DFT results

Y4GaAsSe2 (#10) | r2SCAN | interband ε2 (3 eV): 7.7 | interband ε2 (5 eV): 7.2